r2SCAN shifted to the HSE06 gap run on FH6N2Rb [C2/c] finished: long-wavelength refractive index = 1.49, ε∞ = 2.22, optical constant n at 589 nm = 1.50, Δn(λ → ∞) = 0.019, Δn at 589 nm = 0.021, Abbe number (νd) = 70
r2SCAN shifted to the HSE06 gap run on Rb5InPb8 [R-3m] finished: long-wavelength refractive index = 5.37, ε∞ = 28.8, optical constant n at 589 nm = 2.74, Δn(λ → ∞) = 1.438, Δn at 589 nm = 1.748, optical absorption edge at 1 μm⁻¹ (direct transitions only) = 0.44 eV
r2SCAN+rVV10 shifted to the HSE06 gap run on GePSb [Pm] finished: long-wavelength refractive index = 3.93, ε∞ = 15.4, optical constant n at 589 nm = 4.41, Δn(λ → ∞) = 0.755, Δn at 589 nm = 0.188, optical absorption edge at 1 μm⁻¹ (direct transitions only) = 0.67 eV
r2SCAN shifted to the HSE06 gap run on elpasolite F6HoNaRb2 (remark: 4f levels left out) finished: long-wavelength refractive index = 1.44, ε∞ = 2.06, optical constant n at 589 nm = 1.44, Abbe number (νd) = 100, optical absorption edge at 1 μm⁻¹ (direct transitions only) = 8.97 eV, theoretical offset of the absorption onset above the band gap = 0.12 eV